{"compound": "amorphous Ga-Zn oxide (Ga:Zn = 1:1)", "system": "Zn atom (with a share of the trapped electrons; neighbours O at 1.92, 2.04 and 2.14 Å; nearest metal Ga at 2.35 Å; 2.36 Å from the defect) at an O vacancy holding one H (charge -1; as H on metal; the missing O was bonded to 2 Ga and 1 Zn; nearest metals Ga at 1.8 Å, Ga at 1.8 Å, Zn at 2.4 Å, Zn at 3.0 Å and Zn at 3.3 Å)", "method": "r2SCAN", "remark": "such values missed their lab check; a learned potential made the glass; metals trap two of the electrons", "⁶⁷Zn C_Q [MHz]": -21.7, "EFG tensor asymmetry": 0.73}
{"compound": "CH3* on Si-terminated CoSi2(111) precovered by CO* at 3.6 nm⁻²", "system": "in-plane cell area 1.12 nm²", "method": "rev-vdW-DF2", "remark": "this method missed its lab check on clean surfaces", "adsorption energy E_ads (negative = bound) [eV]": -2.48, "change in adsorbate binding energy from the clean surface (positive = weakened, negative = strengthened) [eV]": -0.13}
{"compound": "gaseous GaF2", "system": "name: gallium difluoride", "method": "G0W0@ωB97X-D3(BJ)//ωB97X-D3(BJ)", "remark": "not checked against measurements", "IE of occupied level 1, numbered from the top with degenerate levels merged [eV]": 10.4, "IE of occupied level 2, numbered from the top with degenerate levels merged [eV]": 14.4, "IE of occupied level 3, numbered from the top with degenerate levels merged [eV]": 14.8, "IE of occupied level 4, numbered from the top with degenerate levels merged [eV]": 15.0, "IE of occupied level 5, numbered from the top with degenerate levels merged [eV]": 15.7, "IE of occupied level 6, numbered from the top with degenerate levels merged [eV]": 16.6}
{"compound": "gas-phase dissociative electron attachment e⁻ + Sc(OH)(OEt)2 → Sc(OEt)2 + OH⁻", "method": "PBE0-D3(BJ)//ωB97X-D3(BJ)", "remark": "not checked against measurements", "thermochemical reaction threshold ΔE(0 K) [eV]": 3.63}
{"compound": "bare (0001) β-Si3N4", "system": "surface Si atom (bonded to 3 N, and to O of the adsorbate; 0.2 Å below the adsorbate-free surface's top heavy atom; one of 2 alike) beside reacted H2O2 (split into 2 × OH (on Si)), surface coverage 0.67 nm⁻²", "method": "r2SCAN+rVV10", "remark": "the surface is metastable, as it has a lower form; other products may be lower", "shortest Si-N bond distance [angstrom]": 1.71, "largest bond length d(Si–N) [angstrom]": 1.79, "length of the Si-O bond to the adsorbed species [angstrom]": 1.60}
{"compound": "Ge", "system": "substitutional technetium, net spin moment: 1 μB for charge 0, 0 μB for charge -1", "method": "DD-r2SCAN", "remark": "such values missed their lab check", "emission linewidth at 0 K for electron capture by the 0 charge state [eV]": 0.08}
{"compound": "amorphous indium gallium zinc oxide with an atomic ratio of In:Ga:Zn = 5:1:6", "system": "O atom (bonded to 2 In and 2 Zn; 2.70 Å from the defect) at interstitial H (charge -1; as H on metal; nearest metals Zn at 1.7 Å, Zn at 1.9 Å, In at 2.3 Å, Zn at 2.5 Å and Zn at 3.1 Å)", "method": "LAK on r2SCAN geometries", "remark": "such values missed their lab check; a learned potential made the glass; usually not the lowest form at this charge; includes a lasting rearrangement of the glass", "¹⁷O quadrupole coupling C_Q (eQV_zz/h) [MHz]": 5.07}
{"compound": "gaseous 1-C6H12", "system": "name: 1-hexene", "method": "G0W0@ωB97X-D3(BJ)//ωB97X-D3(BJ)", "IE of occupied level 1, numbered from the top with degenerate levels merged [eV]": 9.8, "IE of occupied level 2, numbered from the top with degenerate levels merged [eV]": 11.8, "IE of occupied level 3, numbered from the top with degenerate levels merged [eV]": 12.1, "IE of occupied level 4, numbered from the top with degenerate levels merged [eV]": 12.4, "IE of occupied level 5, numbered from the top with degenerate levels merged [eV]": 13.0, "IE of occupied level 6, numbered from the top with degenerate levels merged [eV]": 13.5}